Computed values

[HSE12s] Ta5Pt (space group Cmmm): Debye temperature derived from elastic moduli = 257.8 K
[PBEsol] In3P2As (space group No. 31): Debye temperature derived from elastic moduli = 273.6 K
[HSEsol] Al2AgLiTe4 (space group No. 82): Debye temperature derived from elastic moduli = 200.0 K
[PBEsol] Pt2Ir2Ba4C3N (space group No. 69): Debye temperature derived from elastic moduli = 256.3 K
[GFN1-xTB (tight binding)] Si4GeSn3 (space group No. 25): Debye temperature derived from elastic moduli = 271.2 K
[PET-MAD-S 1.6 (machine-learned potential)] Al4GaPAs4 (space group No. 44): Debye temperature derived from elastic moduli = 388.6 K
[PET-MAD-S 1.6 (machine-learned potential)] Sr4ZnCd (space group Cmmm): Debye temperature derived from elastic moduli = 176.5 K
[PBEsol] Ru2TaZr (space group No. 123): Debye temperature derived from elastic moduli = 313.7 K
[PBEsol] YLa3S4 (space group No. 65): Debye temperature derived from elastic moduli = 322.9 K
[r²SCAN] AlIn2GaO4F4 (space group Cm): Debye temperature derived from elastic moduli = 353.7 K
[PBEsol] Al4Cu2Rh (space group No. 65): Debye temperature derived from elastic moduli = 530.1 K
[PBEsol] SnGaPdLa (space group No. 160): Debye temperature derived from elastic moduli = 249.3 K
[PBEsol] Cd3SrC4N8 (space group No. 166): Debye temperature derived from elastic moduli = 308.8 K
[PBEsol] OsCs2O2F4 (space group No. 12): Debye temperature derived from elastic moduli = 170.0 K
[PBEsol] CdCaOTe (space group No. 186): Debye temperature derived from elastic moduli = 242.2 K
[PET-OMat-S (machine-learned potential)] Y4Ir2AgAuC2 (space group I4/mmm): Debye temperature derived from elastic moduli = 303.9 K